- an extra V atom in amorphous ZrB2, relaxed from the largest voids, mean over sites: RPBE on r²SCAN geometries (remark: not checked against measurements; a learned potential made the glass) solution energy referenced to bulk V 0.20 eV
- IrSi (iridium monosilicide) (Pnma, No. 62), Li interstitial (Li_i): optB86b-vdW on r²SCAN geometries (remark: not checked against measurements) solution energy of Li relative to bulk Li 0.39 eV
- Pd_i in amorphous Si3N4, q = 0, average of the lowest-energy sites of the cells: r²SCAN (remark: not checked against measurements; a learned potential made the glass; the guest binds to a flaw of the glass in some cells; the glass settled further in some cells) solution energy referenced to bulk Pd 1.12 eV, solution energy relative to a free Pd atom -2.97 eV
- CoSi2 (cobalt disilicide) (Fm-3m, No. 225), La atom occupying a Si lattice site (LaSi): RPBE on r²SCAN geometries (remark: not checked against measurements) defect formation energy of dissolved La, chemical potentials fixed by bulk La and bulk Si 3.00 eV
- RuTi (Pm-3m, No. 221), Y atom occupying a Ru lattice site (YRu), chemical potentials bounded by the elemental phases or spontaneous vacancy formation, competing compounds not considered: r²SCAN (remark: not checked against measurements; may not be converged with the cell's size) Y impurity formation energy in the Ru-rich limit, referenced to bulk Y 4.77 eV, Y impurity formation energy in the Ti-rich limit, referenced to bulk Y 3.07 eV
- interstitial Ir atom in a-SiOₓ (x = 1.75), q = 0, average of the lowest-energy sites of the cells: r²SCAN (remark: not checked against measurements; the glass is a bond-switching model) solution energy referenced to bulk Ir 2.87 eV, solution energy relative to a free Ir atom -4.23 eV
- IrO2 (iridium(IV) oxide) (P4_2/mnm, No. 136), Be atom occupying an Ir lattice site (BeIr): RPBE on r²SCAN geometries (remark: not checked against measurements) defect formation energy of dissolved Be, chemical potentials fixed by bulk Be and bulk Ir -2.59 eV
- W (Im-3m), Sc on W's site: RPBE on r²SCAN geometries (remark: not checked against measurements) solution energy of Sc relative to bulk Sc 0.23 eV